Computed values

Within r2SCAN+rVV10, Be3CoO4 [I-42m, #121] is found to have a B_0 of 204 GPa.

L12 AuAg3 [Pm-3m] was studied in CHGNet 0.3.0 (machine-learned potential), where its G_VRH equals 17.47 GPa, its Hill Young's modulus E_H equals 49.04 GPa, its elastic stiffness coefficient c11 equals 100.3 GPa, its elastic stiffness coefficient c12 equals 76.76 GPa, its elastic stiffness coefficient c44 equals 22.74 GPa and its ν_H equals 0.403.

Within PBE+D3(BJ), cubic SrF2 [Fm-3m] (+1.5% biaxial strain in the (001) plane, other dimensions held) is found to have a harmonic mean of the directional hole effective masses of 2.276 m_0, a strain energy of 2.966 meV/atom and an average in-plane normal stress (+ tensile, − compressive) of 2.274 GPa.

Within DFT (PBEsol), CaAgAs [P63/mmc, #194] (+3% uniaxial strain along [11-20]) is found to have a strain energy of 5.831 meV/atom and a longitudinal stress in uniaxial tension (+) or compression (−) of 3.068 GPa.

CaBi3 [Pm-3m, #221] was studied in DFT (PBE) (remark: doubtful), where its electronic DOS in a window of about ±0.2 eV centered on the Fermi energy equals 0.451 states/eV per atom and its average Fermi velocity equals 9.757 10⁵ m/s.

SiGe [Imm2, #44] was studied in DFT (PBE), where its atomic volume equals 22.1 Å³/atom.

Within DFT (PBE), LaIrGe3 [I4mm] (on the lattice of LaIrSi3) is found to have an electronic DOS in a window of about ±0.2 eV centered on the Fermi energy of 0.286 states/eV per atom, a direction-averaged Drude plasma frequency of 4.035 eV, a basal-plane Drude plasma energy ħω_p of 3.900 eV, an intraband plasma frequency ω_p (E ∥ c) of 4.292 eV, an orientation-averaged ρλ product of 19.33 10⁻¹⁶ Ω m² and a basal-plane ρλ of 21.28 10⁻¹⁶ Ω m².

zinc-blende GaSb [F-43m, #216] (+3% biaxial strain in the (001) plane) was studied in DFT (PBEsol), where its strain energy equals 11.80 meV/atom and its average in-plane normal stress (+ tensile, − compressive) equals 2.231 GPa.